First-principles data

Within r²SCAN with HSE06 band edges, C on O's site in ZnSe2O5 (Pbcn) (site 4c at 0 0.43 0.25, in equilibrium with the phases into which the crystal would decompose) (remark: further charges may be stable) is found to have a formation energy in the +3 charge state with the Fermi level at the valence band maximum of 1.56 eV.

Within r²SCAN with HSE06 band edges, a sulfur dopant on a fluorine site in YOF (Pnma) (in the growth environment that most promotes this defect) (remark: further charges may be stable) is found to have a formation energy in the +2 charge state with the Fermi level at the valence band maximum of -0.47 eV and a formation energy in the +1 charge state with the Fermi level at the valence band maximum of 0.33 eV.

A barium dopant on a cesium site in CsNbB<sub>2</sub>O<sub>6</sub> (Pmn2<sub>1</sub>) (in the growth environment that most promotes this defect) was studied in r²SCAN with HSE06 band edges (remark: further charges may be stable), where its formation energy in the 0 charge state with the Fermi level at the valence band maximum equals 0.88 eV.

Within r²SCAN with HSE06 band edges, a native silver interstitial in orthorhombic AgAlO<sub>2</sub> (chemical potentials set by the host's decomposition products) is found to have a formation energy in the +2 charge state with the Fermi level at the valence band maximum of 0.81 eV and a formation energy in the +1 charge state with the Fermi level at the valence band maximum of 0.41 eV.